First-principles data

With PBEsol ΔSCF on r²SCAN+rVV10 geometries, we obtain for a Si atom (in Cl2Si; bonded to 2 Cl, and to 3 N of the surface) of the adsorbed product of the step SiCl3* → SiCl2* + Cl* (earlier: Si2Cl6 dissociates at its bond to SiCl3; SiCl3 = trichlorosilyl) on pristine (0001) facet of β-phase Si3N4 (coverage 0.67 per nm²) (remark: not checked against measurements; the surface is metastable, as it has a lower form; the product may have lower forms) a Si 2p3/2 core-electron binding energy shift (ΔCEBE) relative to Si bound to 3 Cl and Si in an isolated Si2Cl6 molecule of -0.21 eV. Calculations on a Si atom (in C6H18ClSb2Si2; bonded to 3 C and Sb; one of 2 alike) of the adsorbed product of the step O-SbCl2* + Sb(SiMe3)3 → O-SbCl(Sb(SiMe3)2)* + SiMe3Cl (earlier: SbCl3 binds at O-H and loses Cl as HCl) on (101) surface of α-cristobalite SiO2 with a single-silanol density of 4.9 nm⁻² (coverage 0.61 per nm²) with PBEsol ΔSCF on r²SCAN+rVV10 geometries (remark: not checked against measurements; the product may have lower forms; less sure, as electrons probably drifted into a level that the hole pulls down) yield a core-level Si 2p3/2 binding-energy shift (relative to Si bonded to 3 C and Sb in gaseous Sb(SiMe3)3) of 0.11 eV. With RPBE ΔSCF on r²SCAN+rVV10 geometries, we obtain for a Si atom (bonded to O and 3 C) of intact adsorbed SiMe3(OH) on Ru(0001) with a quarter monolayer of atomic oxygen adsorbed at hcp hollows in a (2×2) arrangement (coverage 0.99 per nm²) (remark: not checked against measurements; the hole is probably overscreened in this small cell) a core-level Si 2p3/2 binding-energy shift (relative to Si bonded to O and 3 C in gaseous SiMe3(OH), after adding the adsorbate-free surface's work function) of -0.23 eV. Calculations on a Si atom (in C2H7NSi; bonded to H and N, and to 2 O of the surface) of the adsorbed product of the step O-H* + O-SiH(NMe2)2* → (O)2SiH(NMe2)* + HNMe2 (earlier: SiH(NMe2)3 binds at O-H and loses NMe2 as HNMe2) on hydroxylated α-Al2O3(0001), with 15.3 bridging OH per nm² (coverage 0.73 per nm²) with r²SCAN ΔSCF on r²SCAN+rVV10 geometries (remark: not checked against measurements; the product may have lower forms) yield a core-level Si 2p3/2 binding-energy shift relative to Si bonded to H and 3 N in gaseous SiH(NMe2)3 of -0.54 eV, an initial-state part of the Si 2p3/2 shift (relative to Si bonded to H and 3 N in gaseous SiH(NMe2)3) of 0.15 eV and a final-state (screening) part of the Si 2p3/2 shift (relative to Si bonded to H and 3 N in gaseous SiH(NMe2)3) of -0.69 eV.